Calculated properties

DFT-r2SCAN gives NaBaTa2O6 [P4/mmm] a volume of 13.0 Å3/atom. r2SCAN+U gives NiMnI₄ [#74] an E_form of -0.56 eV atom⁻¹.